According to r2SCAN meta-GGA, Pu3PaNa4S8 [R-3m, rhombohedral] has a nearest neighbours (Pa–S) of 2.76 Å, a nearest neighbours (Pu–S) of 2.82 Å and a nearest neighbours (Na–S) of 2.93 Å.
According to r2SCAN meta-GGA, GaPt6Ni8 [P-1, triclinic] has a nearest neighbours (Ni–Pt) of 2.54 Å, a nearest neighbours (Ni–Ni) of 2.57 Å and a nearest neighbours (Pt–Ga) of 2.57 Å.
At the r2SCAN meta-GGA level, ZnPd4Y2Si3 [P-4m2, tetragonal] shows a nearest neighbours (Pd–Si) of 2.35 Å, a nearest neighbours (Pd–Zn) of 2.48 Å and a nearest neighbours (Y–Pd) of 3.15 Å.
According to r2SCAN meta-GGA, PuCaLi2O6 [R-3, rhombohedral] has a nearest neighbours (Pu–O) of 1.96 Å, a nearest neighbours (Li–O) of 2.00 Å and a nearest neighbours (Ca–O) of 2.35 Å.